Computed values

Compound  Symmetry  System  Functional  Remark  Result
a-Al₂O₃ slab with 7.2 surface OH per nm²  -  reaction [C2H3O2]* + Mo(PhEt)2 → [C2H3O2]Mo(PhEt)* + PhEt (Mo(PhEt)2 = bis(ethylbenzene)molybdenum) at a full inhibitor layer of acetic acid (bound by AcOH + OH* → C2H3O2* + H2O; 5.4 per nm²), less one molecule per cell,, at a gas pressure of 10 Pa, in a 1.11 nm² simulation cell  transition-state theory on r2SCAN+rVV10  not checked against measurements; a higher saddle may lie on the way; an unconfirmed saddle; one patch of a glass that a learned potential made; the reference layer relaxed to a lower form; the slab has a lower form; with estimated vibrations  Arrhenius activation energy for reaction from the adsorbed state (250 °C) 1.48 eV; log10 of the prefactor of the reaction from the adsorbed state in s⁻¹ at 250 °C 13.3; log10[k(250 °C)/s⁻¹] for the adsorbed precursor state reacting -1.0; log10 of the reactive sticking probability at 250 °C -14.3
amorphous InGaZnO4 (cooled at 270 K/ps)  -  O atom (bonded to 3 In and 1 Ga; 3.94 Å from the defect) at an O vacancy (charge 0; the missing O was bonded to 2 In and 2 Zn; nearest metals Zn at 1.7 Å, In at 1.9 Å, In at 2.1 Å, Zn at 2.6 Å and Zn at 3.2 Å)  LAK on r2SCAN geometries  such values missed their lab check; a learned potential made the glass; the sign means little, as η is near 1  ¹⁷O quadrupole coupling C_Q (eQV_zz/h) 2.96 MHz
amorphous Si₄₂C₁₀O₆₄ cell representing H-free SiOC with 9 at.% C  -  one Xe atom  r2SCAN on r2SCAN+rVV10 geometries  not checked against measurements; the glass is a bond-switching model; in some cells the top is approximate, as no saddle converged  median permeation activation energy EP (5 cells, maximum along the most favorable pathway through the glass, measured from the free gas) 2.42 eV; median percolation barrier for diffusion through 5 glass cells, each measured from its deepest site 2.49 eV
ordered Hf₀.₅Zr₀.₅O₂  P1̄, no. 2  silicon-on-oxygen substitution (SiO), at the 2i position of the ordered alloy, a site surrounded by 1 Hf, 2 Zr and 1 O atoms at 2.20 Å on average  hybrid DFT (HSE06)  -  r_min(Si–O), charge state q = +6 1.70 Å; off-center displacement of Si (charge state +6) 1.95 Å; r_min(Si–O), charge state q = +4 1.66 Å; off-center displacement of Si (charge state +4) 1.37 Å; r_min(Si–O), charge state q = +2 1.71 Å; off-center displacement of Si (charge state +2) 1.38 Å
zinc-blende Al₀.₇₅Sc₀.₂₅N doped with 18.8% Mg on the cation sublattice and compensated by 6.25% vacancies on the N sublattice  -  fully relaxed, single Al₂₇Sc₁₂Mg₉N₄₅ SQS  r2SCAN+rVV10  -  effective coordination number (ECN) of N 3.7; average first-shell bond length of N 1.947 Å
a-SiO₂ slab with 4.1 surface OH per nm²  -  reaction APTES → C9H22NO3Si* + H* (by N-H scission, opening one of the surface's Si-O bonds; APTES = (3-aminopropyl)triethoxysilane), at a gas pressure of 10 Pa, in a 1.45 nm² simulation cell  transition-state theory on rev-vdW-DF2//r2SCAN+rVV10  this method missed its lab check on sticking probabilities; a lower path may exist; one patch of a glass that a learned potential made; the product can fall back, so it assumes a further step that takes 1 s; the slab has a lower form; with estimated vibrations  log10 of the net turnover frequency in s⁻¹ at 150 °C, neglecting competing reactions -6.6; log10 of the net turnover frequency in s⁻¹ at 250 °C, neglecting competing reactions -7.7; log10 of the net turnover frequency in s⁻¹ at 350 °C, neglecting competing reactions -9.3; log10 of the net turnover frequency in s⁻¹ at 450 °C, neglecting competing reactions -10.5
atomic I adsorbed on Ni/Si-terminated NiSi(010) (axes b < a < c)  -  -  r2SCAN+rVV10//rev-vdW-DF2  the same calculation in rev-vdW-DF2 missed its lab check  chemisorption or physisorption energy (negative if bound) -2.81 eV; E_f (vs. HI(g), H₂(g)) -1.72 eV
C1 W2  P3̄1m, no. 162  copper-on-carbon substitution (CuC), energetically preferred site among the inequivalent ones  DFT (r2SCAN)  -  net Bader charge of copper -0.49 e; local magnetic moment on Cu 0.0 Bohr magnetons; relaxation volume 5.9 Å3; minimum Cu-C distance 2.10 Å; minimum Cu-W distance 2.39 Å
InCl₃ on unpassivated CoSi₂(111), Si-Co-Si trilayer-terminated  -  coverage 0.91 per nm², reacted: split into InCl2 (on Co and Si) and Cl (on Co and Si), 1 In-Cl bond opened  rev-vdW-DF2  not checked against measurements; counts from the monomer, though the vapour can be largely dimers; other products may be lower  reactive adsorption energy from the gas (negative if exothermic) -2.51 eV
decomposition of adsorbed Al(iPr-amd)Cl₂ to adsorbed AlCl₂ and adsorbed N,N'-diisopropylacetamidinate on the CoAl(110) surface terminated by both aluminum and cobalt  -  iPr-amd: N,N'-diisopropylacetamidinate  harmonic transition-state theory on rev-vdW-DF2  this method missed its lab check on barriers; the program warned about an electronic state  log10 kf(200 °C) in s⁻¹ 11.8; log10 kf(300 °C) in s⁻¹ 12.0; log10 kf(400 °C) in s⁻¹ 12.1
the sublimation 1/2 Nb2Br10(s) → NbBr5(g)  -  molecular crystal, space group P-1, 1 formula unit per primitive cell  r2SCAN-D4//rev-vdW-DF2  the same calculation in rev-vdW-DF2 missed its lab check on differences between like compounds  static sublimation energy without vibrational contributions 82.3 kJ mol⁻¹; heat of sublimation at 298 K 77.4 kJ mol⁻¹
e + Ni(C₂H₄)(CO) → C₂H₄ + Ni(CO)+ + 2e (dissociative ionization, gas phase)  -  -  B2GP-PLYP-D3(BJ)//ωB97X-D3(BJ)  not checked against measurements  thermochemical onset at 0 K 10.46 eV
[WO₃(OH)]⁻ + C₄H₆O₆ = [WO₂(C₄H₄O₆)(OH)]⁻ + H₂O (aqueous)  -  ligand, in any protonation state: L-tartrate  LC-ωPBE-D3(BJ)/SMD//B3LYP-D4 with no outer waters  not checked against measurements, and ωB97M-V/SMD's mean absolute error on binding constants is 8.1 log units  log10 equilibrium constant (25 °C) 7.4
gaseous RuI3⁺  -  quintet, cation of: ruthenium triiodide  PBE0-D3(BJ)//ωB97X-D3(BJ)  a ground state's spin is unsure  electronic energy difference (triplet minus quintet) 0.07 eV
amorphous InZnO_x (In/Zn = 1/5)  -  O atom (bonded to 2 In and 1 Zn; 3.70 Å from the defect) at interstitial H (charge +1; as a hydroxyl; nearest metals Zn at 2.4 Å, Zn at 2.4 Å, Zn at 2.6 Å, Zn at 2.7 Å and Zn at 2.7 Å)  DFT (r2SCAN)  not checked against measurements; a learned potential made the glass; without the cell's charged background, about 0.2 eV higher per unit of positive charge; with the core hole its sign may differ  initial-state oxygen 1s core-electron binding energy minus its mean value in the film without defects -0.44 eV; defect-induced initial-state shift in the O 1s binding energy of the same atom 0.13 eV
the gas-phase dissociative electron attachment e⁻ + BMe2(SMe) → BMe(SMe) + CH3⁻  -  -  r2SCAN-D4//ωB97X-D3(BJ)  not checked against measurements  thermochemical onset at 0 K 4.09 eV
gas-phase ligand-exchange reaction SiCl₄ + Zn(C₂H₅)₂ → SiCl₃CH₂CH₃ + Zn(C₂H₅)Cl  -  -  PW6B95-D3(BJ)//ωB97X-D3(BJ)  not checked against measurements  singlet TS enthalpy relative to isolated reactants (T = 298 K) 79.5 kJ mol⁻¹
In₂O₃ (amorphous)  -  O atom (of a hydroxyl; neighbours In at 2.17 Å (which has 6 O), In at 2.35 Å (6 O); H at 0.995 Å; 0.99 Å from the defect) at interstitial H (charge +1; as a hydroxyl; nearest metals In at 2.4 Å, In at 2.4 Å, In at 2.8 Å, In at 2.9 Å and In at 3.3 Å)  LAK with a full core hole on r2SCAN geometries  such values missed their lab check; a learned potential made the glass  shift in the O K-edge absorption threshold with respect to the same atom without the defect 1.71 eV; O K-edge XANES centroid shift (same atom, with defect minus without) 1.55 eV
rs-Al₀.₆₇Sc₀.₃₃N with 8.33 cation% Lu  -  fully relaxed, single Al₂₈Sc₁₆Lu₄N₄₈ SQS  HSE06 on r2SCAN+rVV10 geometries  the same calculation in r2SCAN+rVV10 missed its lab check  energy relative to the wurtzite-type (B4) structure 114.3 meV per formula unit
the gas-phase dissociative ionization e⁻ + ZrH2Cl → ZrHCl⁺ + H + 2 e⁻  -  -  ωB97M-V//ωB97X-D3(BJ)  not checked against measurements; a structure keeps a stray imaginary mode  thermochemical onset at 0 K 10.15 eV
atomic H adsorbed on Si-terminated PtSi(011) (axes b < a < c)  -  lateral cell area: 1.58 nm²  rev-vdW-DF2  the surface itself rearranges  φ (coverage 15.2 nm⁻²) 4.68 eV; average Bader charge per adsorbate at a coverage of 15.2 nm⁻² -0.28 e; φ (coverage 17.7 nm⁻²) 4.54 eV; average Bader charge per adsorbate at a coverage of 17.7 nm⁻² -0.27 e; φ (coverage 20.3 nm⁻²) 4.59 eV; average Bader charge per adsorbate at a coverage of 20.3 nm⁻² -0.28 e
gas-phase ligand-exchange reaction In(CH₃)₃ + SiH(CH₃)₃ → InH(CH₃)₂ + Si(CH₃)₄  -  -  transition-state theory with Eckart tunneling on PW6B95-D3(BJ)//ωB97X-D3(BJ)  not checked against measurements  log10 of the high-pressure-limit rate constant (cm³ molecule⁻¹ s⁻¹) at 100 °C -34.2; log10 of the high-pressure-limit rate constant (cm³ molecule⁻¹ s⁻¹) at 200 °C -30.3; log10 of the high-pressure-limit rate constant (cm³ molecule⁻¹ s⁻¹) at 300 °C -27.7; log10 of the high-pressure-limit rate constant (cm³ molecule⁻¹ s⁻¹) at 400 °C -25.9
the gas-phase dissociative ionization e⁻ + In(CF3)3 → In(CF3)2⁺ + CF3 + 2 e⁻  -  -  PBE0-D3(BJ)//ωB97X-D3(BJ)  not checked against measurements  thermochemical onset at 0 K 9.81 eV
wurtzite ZnO  P63mc  Cu on Zn's site next to a vacancy of Zn, charge -1, spin 1, about Cs symmetry, nucleus: O with 1 Cu at 1.82 Å and 2 Zn at 1.94 Å, 1.82 Å from the atom with the most spin  hybrid DFT (HSE06)  -  smallest-magnitude principal value of the ¹⁷O hyperfine tensor 6.27 MHz; ¹⁷O A-tensor eigenvalue of intermediate magnitude 15.7 MHz; largest-magnitude principal value of the ¹⁷O hyperfine tensor -76.1 MHz; core spin-polarisation contribution to A_iso(¹⁷O) 29.4 MHz
transition state of the gas-phase reaction RuCp2 + SiH(OSiH3)3 → RuHCp + Si(OSiH3)3(cyclo[CHCHCHCHCH])  -  singlet path, step 2 of 2; second reactant: a molecular model of a hydride; surface modeled: silica  ωB97X-D3(BJ)  -  Si–C distance (bond formed in the reaction) 1.99 Å; Mayer bond order (MBO) of the Si–C bond created during the reaction 0.80
Rh  Fm3̄m, no. 225  random distribution of interstitial carbon, concentration of 2.9 per 100 host sites  DFT-PBEsol  -  ρ 12.5 g cm⁻³; volumetric strain with respect to the ideal crystal with an equal number of sites (error bar of at least 0.5 percentage points) 1.8 %
bare Cu(111) slab  -  bis(cyclopentadienyl)ruthenium adsorbed on a full inhibitor layer of acetylacetone (enol) (bound by Hacac → C5H7O2* + ½ H2; 2.7 per nm²), less one molecule per cell,, at a gas pressure of 10 Pa, in a 1.48 nm² simulation cell  transition-state theory on optB88-vdW//r2SCAN+rVV10  not checked against measurements; with estimated vibrations  log10 of the fractional coverage of physisorbed or chemisorbed intact molecules in equilibrium with the gas at 250 °C, not counting reactions -2.4
the gas-phase reaction ZrBr(NMe2)3 → ZrBr(NMe2)2 + NMe2  -  -  a collision-limit estimate on CCSD(T)//PBE0-D3(BJ)  not checked against measurements  upper-bound log10 k(p→∞) at 200 °C, with k in s⁻¹ -22.2; upper-bound log10 k(p→∞) at 300 °C, with k in s⁻¹ -14.8; upper-bound log10 k(p→∞) at 400 °C, with k in s⁻¹ -9.6
gas-phase silylation Pt(MeCp)(CH3)3 + SiH4 → Pt(SiH3)(CH3)3 + MeCpH  -  MeCpH: 1-methylcyclopentadiene  ωB97X-D3(BJ)  -  entropy of activation at 298 K with respect to the free reactants (singlet channel, 1 bar standard state) -164.5 J/(mol K); ΔZPVE from the separated reactants to the singlet TS 3.6 kJ mol⁻¹
isolated neutral Mn–Bi atom pair  -  lowest-energy state found, classical scattering from the repulsive branch, as a function of c.m. collision energy  scalar-relativistic PBE0  not checked against measurements  transport cross section at 100 eV 4.96 Å²; transport cross section at 300 eV 3.08 Å²; transport cross section at 1000 eV 1.68 Å²; transport cross section at 3000 eV 0.915 Å²
O interstitial in amorphous In-Ga-Zn-O (In:Ga:Zn = 2:1:1)  -  at a site where it rests at charge 0 as a peroxide ion, with O bonded to In at 2.25 Å, In at 2.30 Å, In at 2.63 Å, and O bonded to In at 2.18 Å, In at 2.29 Å, In at 2.30 Å  hybrid DFT (HSE06)  a learned potential made the glass; not checked against measurements, and a related check on crystals missed; a single hole may be bound too weakly; one site in one model; includes a lasting rearrangement of the glass  effective U of the defect -1.16 eV
C  Fd3̄m, no. 227  sodium substitutional (NaC), charge state +1, 2 unpaired electrons, free-carrier scattering neglected  r2SCAN + T-matrix and Boltzmann transport  this method missed its lab check on dopants that give free carriers; leaves out scattering by the defect's spin or reorientation; rough, as its spin state depends on the k-points  lattice thermal conductivity at 300 K for a defect concentration of 1 × 10¹⁷ cm⁻³ 2320 W m⁻¹ K⁻¹; κL at 300 K with 1 × 10¹⁸ defects/cm³ 2170 W m⁻¹ K⁻¹; phonon contribution to the thermal conductivity at 300 K with 1 × 10¹⁹ defects per cm³ 1530 W m⁻¹ K⁻¹; κL at 300 K with 1 × 10²⁰ defects/cm³ 561 W m⁻¹ K⁻¹